Calculated properties

orthorhombic AsNO (I212121) | DFT (LDA) | directionally averaged hole effective mass (harmonic mean) 1.925 m₀ | shear modulus (VRH average) 26.01 GPa | E_Hill 65.11 GPa | Poisson's ratio from the Hill-averaged bulk and shear moduli 0.252 | longitudinal sound speed in the polycrystalline material 4.390 km/s
rhombohedral Bi2Sr3Se6 (R-3m), uniaxial strain ε = -1.2% along [1-100] | rev-vdW-DF2 | theoretical bandgap energy 0.64 eV
kyanite (Al2SiO5), uniaxial strain ε = +1.5% along [010] | GW (G₀W₀@HSE06) | theoretical minimum vertical band gap 9.201 eV [measured: unstrained Al2SiO5 (kyanite, P-1): band gap 9.4 eV (300 K, normal-incidence specular reflectance)]
tetragonal Zn2GaZr (I4/mmm) | DFT-PBEsol | DOS within ~0.2 eV of E_F 0.541 states/eV per atom | ⟨v_F⟩ 5.666 10⁵ m/s
orthorhombic CdPb4Te5 (Immm) | DFT-HSE06 | formation energy -0.44 eV/atom
trigonal W2TiCr2N5 (P3m1), P3m1-type order, 5% pairs of dissimilar atoms | BEEF-vdW (remark: doubtful: it includes the strain energy of another functional's geometry) | formation energy -0.50 eV/atom
monoclinic Bi4ScY3O12 (Pm) | MACE-MPA-0 (machine-learned potential) | formation energy -2.41 eV/atom
cubic SnNiLuLi (F-43m) | EV93 | average electron effective mass 0.70 m₀
hexagonal FeB2 (P6/mmm) | DFT-PBEsol (remark: without LO-TO splitting) | maximum zone-center phonon frequency (no LO-TO splitting) 809 cm^-1
rhombohedral In4ZnP4Te (R3m) | SCAN (remark: doubtful: it includes the strain energy of another functional's geometry) | formation energy -0.35 eV/atom
AuCuF6 (R-3) | SevenNet-l3i5 (machine-learned potential) | lowest zone-center optical phonon frequency (negative if imaginary) 93.96 cm^-1
hexagonal NbZrC2 (P-6m2), at 5 GPa | DFT-HSE06 | theoretical bandgap energy 0.00 eV
orthorhombic HgCd3S3Se (Amm2) | Stillinger-Weber (force field) | V/N 25.6 Å³ per atom
triclinic C12H4I4O2S4 (P-1), at 4.5 GPa | optPBE-vdW | theoretical bandgap energy 0.00 eV
monoclinic Ta3SBr7 (Cm), uniaxial strain ε = +1.5% along [010] | rev-vdW-DF2 | 50th-percentile optical transition energy 4.366 eV | strain energy E_s 1.544 meV atom⁻¹ | uniaxial tensile stress (negative in compression) 1.383 GPa
triclinic C6H16O14 (P-1), at 2 GPa | rVV10 | average electron effective mass 0.67 m₀